Computed values

Crystal; System; Theory; Remark; Result
the gas-phase reaction SiF2(CH3)2 → SiF(CH2)(CH3) + HF; -; ωB97M(2)//PBE0-D3(BJ); not checked against measurements; reaction enthalpy at 298 K 393.2 kJ/mol
the gas-phase protolysis Ir(acac)(CO)2 + N2H4 → Ir(NH2NH)(CO)2 + Hacac; Hacac: acetylacetone (enol), acac: acetylacetonate; PBE0-D3(BJ)//ωB97X-D3(BJ); the same calculation in ωB97M-V missed its lab check on transition metals' reaction enthalpies; reaction enthalpy at 298 K 68.0 kJ/mol
gas-phase reaction Hf(nPr)4 → HfH(nPr)3 + propene; -; ωB97M(2)//PBE0-D3(BJ); not checked against measurements; reaction enthalpy at 298 K 122.3 kJ/mol
gas-phase reaction SiI3OH → SiI2OH + I; -; ωB97M-V//PBE0-D3(BJ); not checked against measurements; reaction enthalpy at 298 K 281.3 kJ/mol
gas-phase reaction SeH(tBu) → SeH2 + Me2C=CH2; -; r2SCAN-D4//PBE0-D3(BJ); not checked against measurements; reaction enthalpy at 298 K 77.1 kJ/mol
gas-phase addition of BCl₃ to MoOF₄ to form Mo(BCl₂O)ClF₄; -; PW6B95-D3(BJ)//ωB97X-D3(BJ); not checked against measurements; reaction enthalpy at 298 K 2.5 kJ/mol
gas-phase abstraction Cu(acac)2 + CH3 → Cu(CH3C(O)CHC(CH2)O)(acac) + CH4; acac: acetylacetonate; PBE0-D3(BJ)//ωB97X-D3(BJ); the same calculation in ωB97M-V missed its lab check on transition metals' reaction enthalpies; reaction enthalpy at 298 K -46.0 kJ/mol
gas-phase reaction Ru(C6H6)(chd) → Ru(chd) + C6H6; chd: 1,3-cyclohexadiene; PBE0-D3(BJ); not checked against measurements; "reaction enthalpy at 298 K 298.7 kJ/mol; reaction entropy at 298 K and 1 bar 175 J/(mol K)"
gas-phase reaction Ru(hfac)2(CO)2 → Ru(hfac)(CO)2 + hfac; hfac: hexafluoroacetylacetonate; r2SCAN+rVV10//PBE0-D3(BJ); not checked against measurements; reaction enthalpy at 298 K 348.4 kJ/mol
gas-phase reaction Cl2 → 2 Cl; -; RPBE//PBE0-D3(BJ); not checked against measurements; reaction enthalpy at 298 K 241.7 kJ/mol
the gas-phase reaction HfCpCl3 + Si(NH2)(OSiH3)3 → Hf(NH2)Cl3 + Si(OSiH3)3(cyclo[CHCHCHCHCH]); "second reactant: a molecular model of an amino group on oxide; surface modeled: silicon oxynitride"; ωB97M-V//ωB97X-D3(BJ); not checked against measurements; "reaction enthalpy at 298 K 134.3 kJ/mol; Gibbs energy of reaction at 100 °C and 1 bar 129.2 kJ/mol; Gibbs energy of reaction at 200 °C and 1 bar 127.8 kJ/mol; Gibbs energy of reaction at 300 °C and 1 bar 126.2 kJ/mol; Gibbs energy of reaction at 400 °C and 1 bar 124.7 kJ/mol"
the gas-phase reaction Mg(tBu)2 → MgH(tBu) + Me2C=CH2; -; CCSD(T)//PBE0-D3(BJ); not checked against measurements; reaction enthalpy at 298 K 62.3 kJ/mol
the gas-phase reaction Al(CH3CH(CH2)CH3)2Cp → Al(CH3CH(CH2)CH3)(CH3)Cp + CH3CHCH2; -; optB88-vdW//PBE0-D3(BJ); not checked against measurements; reaction enthalpy at 298 K 74.8 kJ/mol
gas-phase reaction GaI3 + NH3 → GaI2(NH2) + HI; -; r2SCAN-D4//PBE0-D3(BJ); not checked against measurements; reaction enthalpy at 298 K 79.0 kJ/mol
gas-phase addition of H₂ to MoOCl₄ to form MoH(OH)Cl₄; -; ωB97M-V//ωB97X-D3(BJ); not checked against measurements; "reaction enthalpy at 298 K 66.9 kJ/mol; Gibbs energy of reaction at 100 °C and 1 bar 108.1 kJ/mol; Gibbs energy of reaction at 200 °C and 1 bar 119.8 kJ/mol; Gibbs energy of reaction at 300 °C and 1 bar 131.6 kJ/mol; Gibbs energy of reaction at 400 °C and 1 bar 143.5 kJ/mol"
gas-phase addition of BH₃ to WO₂Cl₂ to form WH(O)(BH₂O)Cl₂; -; PBE0-D3(BJ)//ωB97X-D3(BJ); not checked against measurements; reaction enthalpy at 298 K -102.1 kJ/mol
gas-phase reaction Ba(OtBu)2 → Ba(OH)(OtBu) + Me2C=CH2; -; ωB97M-V//PBE0-D3(BJ) in PySCF; not checked against measurements; reaction enthalpy at 298 K 64.4 kJ/mol
vapor-phase conversion of Ru(CO)₄ into RuH₂(CO)₄ via H₂ oxidative addition; -; PBE0-D3(BJ)//ωB97X-D3(BJ); the same calculation in ωB97M-V missed its lab check on transition metals' reaction enthalpies; reaction enthalpy at 298 K -107.0 kJ/mol
gas-phase reaction WO2HF → WO2 + HF; -; ωB97M-V//PBE0-D3(BJ); "not checked against measurements; spin-contaminated"; "reaction enthalpy at 298 K 375.1 kJ/mol; Gibbs energy of reaction at 298 K and 1 bar 334 kJ/mol; Gibbs energy of reaction at 500 K and 1 bar 306 kJ/mol; Gibbs energy of reaction at 700 K and 1 bar 279 kJ/mol"
gas-phase reaction cyclo[C(CH2CH3)(SiI3)CHCHCHCH] → cyclo[C(CH2CH3)(SiI2)CHCHCHCH] + I; -; r2SCAN+rVV10//PBE0-D3(BJ); not checked against measurements; reaction enthalpy at 298 K 272.2 kJ/mol
gas-phase reaction TeH(NiPr2) → TeH(NHiPr) + propene; -; r2SCAN-D4//PBE0-D3(BJ); not checked against measurements; reaction enthalpy at 298 K 64.0 kJ/mol
gas-phase ligand-exchange reaction SiF₄ + AlCl₃ → SiClF₃ + AlCl₂F; -; CCSD(T)//ωB97X-D3(BJ); not checked against measurements; reaction enthalpy at 298 K 33.6 kJ/mol
reaction AlF₃(g) + SiH₄(g) → Al(SiH₃)F₂(g) + HF(g); -; PBE0-D3(BJ)//ωB97X-D3(BJ); not checked against measurements; reaction enthalpy at 298 K 145.2 kJ/mol
the gas-phase reaction GeH4 → GeH2 + H2; -; r2SCAN-D4//PBE0-D3(BJ); not checked against measurements; reaction enthalpy at 298 K 176.1 kJ/mol